* orthorhombic Ba₃Sr₄O₇ (Immm), ε_[001] = -2.4%, uniaxial: rigid-ion Morse (force field) cell volume per atom 18.5 Å³/atom
* Sc6Pt4AlGa (C2/m): PBEsol DOS within ~0.4 eV of EF 0.593 states/eV per atom, polycrystalline shear modulus in the Voigt-Reuss-Hill approximation 38.15 GPa, E_Hill 103.3 GPa, maximum zone-centre vibrational frequency of the computational cell 383.1 cm⁻¹, ΔE_mix vs. Immm Sc₃Pt₂Al and Immm Sc₃Pt₂Ga 0.891 meV/atom, Poisson's ratio (Voigt–Reuss–Hill average) 0.354
* MgTa3B8 (P6/mmm): r²SCAN-L cell volume per atom 9.3 Å³/atom
* monoclinic ordered Na₀.₂₅Li₀.₇₅HSe (C2): r²SCAN+D3(BJ) hole effective mass mh* harmonically averaged over directions 0.984 m_e
* tetragonal LaAu₂Sn₂ (I4/mmm): WC DOS within ~0.2 eV of EF 0.329 states/eV per atom
* monoclinic PbCd₃S₄ (Cm): LDA hole effective mass mh* harmonically averaged over directions 0.697 m_e
* 8H-SiC (P63mc), -0.5% biaxial strain in the (0001) plane: r2SCAN strain perpendicular to the (0001) plane 0.087 %
* trigonal ordered Cd₀.₂₅Zn₀.₇₅Se₀.₇₅Te₀.₂₅ (P3m1), ε_[112̄0] = +1.5%, uniaxial: SevenNet-0 (machine-learned potential) lowest optical phonon frequency at Γ (imaginary shown as negative) 28.88 cm⁻¹
* rhombohedral CdScAsSe (R3m): HSE06 (remark: doubtful) hole effective mass mh* harmonically averaged over directions 1.643 m_e
* rhombohedral Sn₂AsS (R3̄m): PBEsol calculated density 6.136 g/cm³, mean NN distance 2.850 Å, unit cell dimension a 4.023 Å, unit-cell edge length c 19.95 Å, ⟨d⟩ from the S site to its 6 NNs 2.870 Å
* monoclinic ordered InSbTe₀.₅S₁.₅Se (Pm): HSE06+D3(BJ) cell volume per atom 26.0 Å³/atom
* LuFClI (R3m): HSE06+D3(BJ) elastic stiffness constant C33 36.54 GPa, elastic stiffness constant C44 9.20 GPa, Poisson's ratio (Voigt–Reuss–Hill average) 0.290